DFT results

Ga2Ir2Sr in P4/nmm by r2SCAN => ε2 at 0.5 eV excluding the intraband (Drude) term 52, ε2 at 0.75 eV excluding the intraband (Drude) term 33, ε2 at 1 eV excluding the intraband (Drude) term 31, ε2 at 1.25 eV excluding the intraband (Drude) term 26, ε2 at 1.5 eV excluding the intraband (Drude) term 25, ε2 at 2 eV excluding the intraband (Drude) term 23
C12H12ClNO5 in P21 by HSE06 => theoretical min. direct gap 4.77 eV, theoretical band gap including spin-orbit coupling 4.77 eV
Hf6RuSb2 in P-62m, 121Sb Mössbauer spectrum by r2SCAN => Sb isomer shift δ (vs. InSb) 2.33 mm/s, eQV_zz(Sb) 1.19 mm/s, principal component of the electric field gradient at the antimony site -2.72 ×10²¹ V/m², antimony electric field gradient (EFG) asymmetry parameter 0.00
EuKP3O9 in P-6c2 by r2SCAN => P 3p PDOS per atom integrated over occupied states 0.8, centre of gravity of the occupied P 3p states with respect to the top of the valence band -9.25 eV, O 2p PDOS per atom integrated over occupied states 4.6, centre of gravity of the occupied O 2p states with respect to the top of the valence band -7.72 eV
IrBaAsF in P4/nmm by r2SCAN => plasma energy ħω_p 3.02 eV, √⟨v_F²⟩ 4.68 ×10⁵ m/s, bulk resistivity × electron mean free path 25.5 ×10⁻¹⁶ Ω m², minimum plasma energy ħω_p 0.27 eV, max. plasma freq. 3.69 eV, electrical resistivity times electron mean free path (ρ·λ) for transport along the best axis 17.1 ×10⁻¹⁶ Ω m²
MnBiRbCl6 in P-31c by r2SCAN+U+rVV10 => principal component of the electric field gradient at the rubidium site -1.26 ×10²¹ V/m², rubidium electric field gradient (EFG) asymmetry parameter 0.00, magnitude of the Rb quadrupole coupling constant 4.06 MHz, max. NQR freq. (Rb) 2.03 MHz, principal component of the electric field gradient at the bismuth site 1.99 ×10²¹ V/m², bismuth electric field gradient (EFG) asymmetry parameter 0.00
CrLiGeS3 in P21/m by r2SCAN+rVV10 => minimum Ge–S interatomic distance 2.38 Å, minimum Cr–S interatomic distance 2.40 Å, minimum Li–S interatomic distance 2.57 Å
Sn3Au4Sr2Sb in P-4m2 by r2SCAN => average Bader charge of Sr 1.47 e, average Bader charge of Au -0.98 e, average Bader charge of Sn 0.32 e, average Bader charge of Sb 0.01 e
Al2ZnBr8 in C2/m by r2SCAN+rVV10 => mean atomic volume 30.1 Å³/atom
Zn2CuPt in P4/mmm by r2SCAN => reflectance at 450 nm 44 %, reflectance at 550 nm 59 %, reflectance at 633 nm 77 %, reflectance at 650 nm 79 %
GaIn2Pt2 in Immm by r2SCAN => K0 131 GPa
Pd3FeO6 in Cmmm by r2SCAN+U => E above hull 23 meV per atom, mass density 7.10 g/cm³
PaLiS3 in C2/m by r2SCAN+rVV10 shifted to the HSE06 gap => refractive index along c* at a wavelength of 589 nm 2.52, RI at 589 nm (along b) 2.71, refractive index along the a axis at 589 nm 2.71
AgRaF4 in I4/mcm by r2SCAN => absolute local spin moment on Ag including SOC 0.56 μ_B
Rh2Ni3Nb3 in Pmmm by r2SCAN => ΔHf -0.29 eV/atom
Al4Sr3 in Cmcm by r2SCAN => reflectance at 450 nm 52 %, reflectance at 550 nm 56 %, reflectance at 633 nm 60 %, reflectance at 650 nm 61 %